{"formula": "amorphous In-Ga-Zn-O (In:Ga:Zn = 1:2:1)", "case": "18 In atoms, defect-free, quenched sample 7", "xc": "DFT-r2SCAN", "remark": "not checked against measurements; a learned potential made the glass", "mean initial-state In 1s binding-energy shift (of the 6 bonded to 5 O, relative to the mean of all) [eV]": 0.10, "mean initial-state In 1s binding-energy shift (of the 11 bonded to 6 O, relative to the mean of all) [eV]": -0.06}